1T-SnS₂ monolayer, free-standing, with one top-side S point vacancy and one Ir atom
functional: RPBE on r²SCAN+rVV10 geometries
remark: not checked against measurements; from below, a trap on the path costs more to leave
energy barrier for penetration through the sheet from above, measured from the landing site: 2.01 eV
through-layer migration barrier for an atom landing on the lower face, relative to its landing site: 1.82 eV

gaseous Ir(chd), name: (1,3-cyclohexadiene)iridium
functional: ωB97M-V without VV10//ωB97X-D3(BJ)
remark: not checked against measurements
α_iso (static, electronic): 17.7 Å^3

Ir [Fm-3m], coherent twin boundary on (111), under 2% tensile biaxial strain in the plane
functional: PBEsol on r²SCAN geometries
remark: not checked against measurements
fault energy per unit area: 154 mJ/m²

amorphous Ga-Zn oxide (Ga:Zn = 1:2), Ga atom (bonded to 4 O; 3.83 Å from the defect) at an O vacancy holding two H (charge +2; as one H on metal and a hydroxyl; the missing O was bonded to 2 Ga and 1 Zn; nearest metals Ga at 1.8 Å, Ga at 1.9 Å, Zn at 2.3 Å, Zn at 2.7 Å and Zn at 3.6 Å)
functional: LAK on r²SCAN geometries
remark: such values missed their lab check; a learned potential made the glass
C_Q (e²qQ/h) of ⁷¹Ga: 9.4 MHz

gaseous (1,5-cyclooctadiene)(ethylcyclopentadienyl)iridium (Ir(EtCp)(cod)), C atom (bonded to 3 H and C), molecule in isolation
functional: RPBE ΔSCF on r²SCAN+rVV10 geometries
remark: its lab check passed, but lacked some of these elements
C 1s binding energy (referenced to the vacuum level, calibrated to one measured line): 290.30 eV
carbon 1s core-electron binding energy shift (ΔCEBE) from C bonded to 4 H in gaseous CH₄: -0.54 eV

a-InGaO (In:Ga = 1:1), hydroxyl's O at interstitial H (charge +1)
functional: r²SCAN with half a core hole
remark: such values missed their lab check; a learned potential made the glass; some sites include a lasting rearrangement of the glass
site-averaged O K-edge XANES centroid for O coordinated by 2 In (3 sites, range 528–548 eV, broadening 1 eV, aligned to the experimental ZnO peak): 540.00 eV
center of gravity of the O K-edge absorption between 528 and 548 eV, averaged over the 5 sites with 2 In and 1 Ga nearest neighbors (1 eV broadening, calibrated against the experimental ZnO peak): 540.35 eV
site-averaged O K-edge XANES centroid for O coordinated by 3 In (3 sites, range 528–548 eV, broadening 1 eV, aligned to the experimental ZnO peak): 539.67 eV
center of gravity of the O K-edge absorption between 528 and 548 eV, averaged over the 4 sites with 1 In and 1 Ga nearest neighbors (1 eV broadening, calibrated against the experimental ZnO peak): 540.35 eV
O K-edge XAS onset shift vs. the same atom without the defect (mean of 16 sites): 1.98 eV
O K-edge absorption onset shift relative to the same atom without the defect, minimum over 16 sites: 1.06 eV

interstitial Ga in OSG (SiCOH) (a quarter of bridging linkages CH₂), charge 0 e, most stable site in each amorphous cell, cell-averaged
functional: r2SCAN meta-GGA
remark: not checked against measurements; the glass is a bond-switching model
solution energy referenced to bulk Ga: 2.48 eV
incorporation energy relative to an isolated Ga atom: -0.36 eV

uncovered (111) face of CoSi₂ with a terminal silicon–cobalt–silicon trilayer, surface Co atom (bonded to H and 7 Si; 0.5 Å below the adsorbate-free surface's top heavy atom) beside reacted SiH4 (split into SiH3 (on Co) and H (on Co and Si)), adsorbed at a surface density of 0.91 × 10¹⁴ per cm²
functional: r²SCAN+rVV10
remark: other products may be lower
d(Co–H): 1.60 angstrom
shortest Co–Si bond: 2.25 angstrom
length of the longest cobalt–silicon bond: 2.37 angstrom

a-Si₃N₄ surface bearing 4.3 NH₂ groups and 4.3 NH groups per nm², reaction NH2* + BuSH → SBu* + NH3 (BuSH = butanethiol), simulation cell cross-section 1.16 nm²
functional: HSE06-D3(BJ)//r²SCAN+rVV10
remark: not checked against measurements; its edge-sharing tetrahedra may be unusually reactive; one patch of a glass that a learned potential made; the slab has a lower form
reaction energy from the separated reactants to the adsorbed products: -0.90 eV
overall energy change of reaction from isolated reactants to isolated products: -0.34 eV
ΔE_rxn (separated reactants → separated products, surface annealed): -0.46 eV
reaction energy for desorption of the gaseous product: 0.56 eV

isolated neutral N–Sn diatomic system, zero of energy at infinitely separated atoms, lowest electronic state obtained
functional: scalar-relativistic r²SCAN
remark: not checked against measurements
interatomic potential at 0.15 Å: 11427.9 eV
interatomic potential at 0.2 Å: 6651.2 eV
interatomic potential at 0.25 Å: 4128.1 eV
interatomic potential at 0.3 Å: 2704.5 eV
interatomic potential at 0.35 Å: 1867.3 eV
interatomic potential at 0.4 Å: 1345.4 eV

Mo [Im3̄m, No. 229], freestanding (110) thin film (t = 1.78 nm), 8 layers of atoms, upper face decorated with ordered nitrogen adatoms (7.1 nm⁻²), J ∥ [001], T = 300 K
functional: r2SCAN meta-GGA
remark: not checked against measurements
width-normalised ballistic conductance for a chemical potential shift of -0.2 eV: 21.1 G₀/nm
width-normalised ballistic conductance for a chemical potential shift of -0.1 eV: 20.6 G₀/nm
width-normalised ballistic conductance for a chemical potential shift of +0.1 eV: 19.4 G₀/nm
width-normalised ballistic conductance for a chemical potential shift of +0.2 eV: 20.5 G₀/nm

gaseous VCp2, name: bis(cyclopentadienyl)vanadium
functional: ωB97M-V//ωB97X-D3(BJ)
contribution of vanadium 3d atomic orbitals to the molecular orbital that loses an electron on vertical ionization: 91 %
contribution of carbon 2p atomic orbitals to the molecular orbital that loses an electron on vertical ionization: 8 %
rms radius of the hole orbital for vertical ionization: 1.2 angstrom

a-In–Ga–Zn–O with cation ratio In:Ga:Zn = 2:1:2, O atom (bonded to 1 In and 3 Ga; 2.77 Å from the defect) at an O vacancy holding two H (charge +2; as one H on metal and a hydroxyl; the missing O was bonded to 2 In, 1 Ga and 1 Zn; nearest metals Zn at 1.9 Å, In at 2.2 Å, Ga at 2.4 Å, In at 2.6 Å and Zn at 3.2 Å)
functional: LAK on r²SCAN geometries
remark: such values missed their lab check; a learned potential made the glass
¹⁷O quadrupolar coupling constant C_Q: 1.60 MHz

dissociation step *Al(CH₃)₃ → *Al(CH₃)₂ + *CH₃ on the (0001) facet of Co
functional: optB88-vdW//rev-vdW-DF2
remark: the same calculation in rev-vdW-DF2 missed its lab check; it probably has a faster way to split; no saddle, as the path falls straight to the products; a reactant or product has no intact minimum
barrier along the proposed path, relative to the gas-phase reactant: -1.26 eV

Cu2O(100) with 5.6 bridging OH per nm² (a model of copper's native oxide), MoCl5 adsorbed on a full inhibitor layer of acetylacetone (enol) (bound by Hacac + OH* → C5H7O2* + H2O; 2.8 per nm²), less one molecule per cell,, 1.43 nm² cell
functional: rev-vdW-DF2//r²SCAN+rVV10
remark: not checked against measurements
energy of molecular adsorption, with negative values meaning bound: -1.82 eV

ZrSi₂ (zirconium silicide) [Cmcm, No. 63], 0.2 atomic percent excess silicon
functional: r²SCAN + transition-state theory with r²SCAN vibrations
remark: this method missed its lab check on diffusion in compounds; a lower path may exist
local Arrhenius slope at 300 °C, as an activation energy, of the net-transport (not tracer) diffusivity of Si in the b direction: 3.26 eV
log10 D_Si (cm²/s) at 100 °C, ∥ b, net transport, not tracer: -43.2
log10 D_Si (cm²/s) at 300 °C, ∥ b, net transport, not tracer: -27.9
log10 D_Si (cm²/s) at 400 °C, ∥ b, net transport, not tracer: -23.6
D0 of Si for net transport (not tracer), ∥ b: 7 cm²/s
activation volume for net-transport (non-tracer) diffusion of Si along the b axis: 1.28 atomic volumes

reaction HI* → H* + I* on Al-terminated θ-CuAl2(001) precovered with 10.9 F per nm², cell cross-section 1.46 nm^2
functional: r²SCAN+rVV10//rev-vdW-DF2
remark: the same calculation in rev-vdW-DF2 missed its lab check on clean surfaces' barriers; the surface itself rearranges; the layer has a lower arrangement that the search missed; counts from the reactant's rearranged layer; the top may be too high, as its layer is in a higher form than the reactant's; the search may have missed a lower arrangement of the layer; may include a further rebuilding of the surface; only an estimate, as no saddle converged; the top lies below the separated reactants or products
ETS − E(separately adsorbed products): 2.49 eV

single Sc adatom on a free-standing pristine 1H-TaS₂ monolayer, activated state for permeation through the membrane
functional: rev-vdW-DF2
deformation energy, E_def, of the 2D sheet: 6.27 eV

gas-phase ion-pair formation e⁻ + Si(OH)2(OMe) → Si(OH)2⁺ + OCH3⁻ + e⁻
functional: PBE0-D3(BJ)//ωB97X-D3(BJ)
remark: not checked against measurements
0 K thermochemical threshold energy: 10.37 eV

borophosphosilicate glass (Si₂₈B₆P₄O₇₅, B:P:Si = 3:2:14), reaction P-O + HF → P-F + H-O of one molecule with one P-O bond, in the product state for a representative 1.56 Å P–O bond, attacked P coordinated by 4 O, leaving O by 1 P and 1 Si at 134° to the bond
functional: r²SCAN+rVV10
remark: the glass is a bond-switching model
P(attacked)–O(leaving) distance: 2.59 angstrom
distance between the attacked P and the F of the molecule: 1.54 angstrom
distance between the attacking molecule's fluorine and the transferring hydrogen: 2.66 angstrom
distance between the leaving-group oxygen and the transferring hydrogen: 0.98 angstrom

non-polar orthorhombic HfO₂ (space group Pbcn) doped with 3.12 cat.% Pb and charge-balanced by oxygen vacancies on 1.56% of oxygen sites, zero external stress, random alloy modelled by one Hf₃₁PbO₆₃ SQS
functional: HSE06 on r²SCAN+rVV10 geometries
remark: not checked against measurements
energy of the highest filled state with respect to the polar Pca2_1 phase's, with the anions as the alignment reference: -0.31 eV
conduction band minimum relative to that of the polar Pca21 phase (aligned at the anions): 0.02 eV

Pd-Al compound PdAl₂ [Fm3̄m, No. 225]
functional: r2SCAN meta-GGA
unit cell dimension a: 5.9031 angstrom

bare Cu(111), ordered monolayer of the thiol C6H5F9S (R-SH → RS* + ½ H2, R = 1H,1H,2H,2H-perfluorohexyl), 3.04 molecules per nm², 1 per cell
functional: BEEF-vdW on rev-vdW-DF2 geometries
remark: not checked against measurements; without the metal adatoms that real thiolates bind
grafting energy per molecule from the vapour onto the ungrafted surface (favourable when negative): -1.28 eV

a-InZnO (In:Zn = 1:3), O atom (bonded to 4 Zn; 3.10 Å from the defect) at interstitial H (charge -1; as H on metal; nearest metals Zn at 1.7 Å, Zn at 1.8 Å, Zn at 2.5 Å, Zn at 2.6 Å and Zn at 3.0 Å)
functional: r2SCAN meta-GGA
remark: such values missed their lab check; a learned potential made the glass; usually not the lowest form at this charge; includes a lasting rearrangement of the glass
¹⁷O quadrupolar coupling constant C_Q: 3.33 MHz
asymmetry parameter η of the electric field gradient tensor: 0.70